Computed values

HSE06@PBE predicts that LuYAl2O6 [R32] (+2% biaxial strain in the (0001) plane) has a calculated band gap of 6.68 eV.
PBE gives triclinic LiNa$_7$B$_4$O$_{10}$ [P1, no. 1] a volume of 11.6 Å³ per atom.
PBE gives Na2LiClBr2 [P3m1] (-3% biaxial strain in the (0001) plane) a strain normal to the (0001) plane of 2.075 %.
PBEsol gives orthorhombic Zn$_3$Mg$_2$O$_5$ [Imm2, no. 44] (ε$_{biax}$ = -0.5% in the (001) plane) a hole mass (harmonic mean over directions) of 1.182 m_e, an energy relative to the unstrained cell of 0.215 meV/atom and a mean in-plane stress, positive in tension of -0.501 GPa.
r2SCAN gives tetragonal CPb$_9$ [I$\bar{4}$, no. 82] a density of 9.892 g/cm³, a mean distance to the nearest neighbour of 2.736 Å, a lattice constant a of 8.967 Å and a lattice constant c of 7.836 Å.
SevenNet-0 (machine-learned potential) gives Ba2SnTiO6 [P4/mmm] (+3% biaxial strain in the (110) plane) an energy relative to the unstrained cell of 20.77 meV/atom and a mean in-plane stress, positive in tension of 7.586 GPa.
rVV10 predicts that orthorhombic SnF$_2$Br$_2$ [Cmmm, no. 65] (ε$_{biax}$ = +2.4% in the (010) plane) has a calculated smallest direct gap of 0.915 eV.
LDA predicts that rhombohedral ScYB$_2$O$_6$ [R$\bar{3}$, no. 148] has a hole mass (harmonic mean over directions) of 1.507 m_e.